Relaxed structures from a DFT study of the gas-phase ligand exchange ZrH3F + SiH4 → ZrH4 + SiH3F

They can include metastable forms and fragments. Learned potentials proposed many of the starting structures.

The products' complex (1 F, 7 H, 1 Si and 1 Zr atoms, singlet), relaxed in ωB97X-D3(BJ):
10
pbc="F F F"
Zr -0.259 1.247 -0.219
F 1.571 -2.1 -0.199
H -0.189 1.414 -2.059
H -1.881 1.861 0.412
H -1.088 -0.273 0.618
Si 0.249 -1.274 0.232
H -0.017 -0.619 -1.15
H -0.495 -2.353 0.907
H 1.127 2.158 0.597
H 0.983 -0.059 0.861
